Calculated properties

We ran RPBE on atomic N adsorbed on bare CoSi2(111), ending in a Si-Co-Si trilayer (coverage 0.91 per nm²) (remark: a bond of the surface opens) and found that its min. d(N–Si), adsorbate N to surface Si is 1.81 Å.
We ran rev-vdW-DF2 on NO adspecies on the Si termination of tetragonal WSi2(112) (remark: the surface itself rearranges) and found that its minimum bond length from adsorbed-species nitrogen to surface silicon is 1.76 Å, its minimum bond length from adsorbed-species oxygen to surface silicon is 1.73 Å and its intramolecular N–O bond length of the adsorbed species is 1.46 Å.
When the NH2 adsorbate on (021)-oriented C49 TiSi2 terminated by its Si plane (lattice constants a < c < b) is calculated with rev-vdW-DF2, the minimum bond length from adsorbed-species nitrogen to surface silicon is 1.81 Å, the minimum bond length from adsorbed-species nitrogen to surface titanium is 2.23 Å and the intramolecular N–H bond length of the adsorbed species is 1.02 Å.
We ran r²SCAN+rVV10 on NMe3 adsorbed on amorphous SiO2 with 4.1 F per nm² (coverage 0.69 per nm², intact) (remark: one small patch, and a learned potential made the glass; the surface is metastable, as it has a lower form) and found that its min. d(N–Si), adsorbate N to surface Si is 2.16 Å, its largest change in d(C–N) from the free to the adsorbed molecule is 0.030 Å and its largest change in d(C–H) from the free to the adsorbed molecule is -0.012 Å.
When (CH3)3CN adsorbed on Mo/Si-terminated tetragonal MoSi2(110) is calculated with rev-vdW-DF2, the minimum bond length from adsorbed-species nitrogen to surface silicon is 1.85 Å, the minimum bond length from adsorbed-species nitrogen to surface molybdenum is 2.48 Å, the C–C bond length in the adsorbate is 1.53 Å and the intramolecular C–N bond length of the adsorbed species is 1.50 Å.
We ran rev-vdW-DF2 on Hdmap adsorbed on Si-terminated NiSi2(111) (Hdmap: 1-dimethylamino-2-propanol) and found that its minimum bond length from adsorbed-species nitrogen to surface silicon is 2.09 Å, its C–C bond length in the adsorbate is 1.52 Å, its intramolecular C–O bond length of the adsorbed species is 1.44 Å and its longest carbon-nitrogen bond length in the adsorbate is 1.50 Å.
We ran rev-vdW-DF2 on Me-amd adsorbed on Si-terminated IrSi(011) (axes b < a < c) (Me-amd: N,N'-dimethylacetamidinate) and found that its minimum bond length from adsorbed-species nitrogen to surface silicon is 1.85 Å, its longest carbon-nitrogen bond length in the adsorbate is 1.48 Å and its C–C bond length in the adsorbate is 1.51 Å.
We ran rev-vdW-DF2 on nitrogen adatom on the silicon-terminated TaSi2(10-12) surface (remark: the surface itself rearranges) and found that its minimum bond length from adsorbed-species nitrogen to surface silicon is 1.75 Å and its minimum bond length from adsorbed-species nitrogen to surface tantalum is 2.00 Å.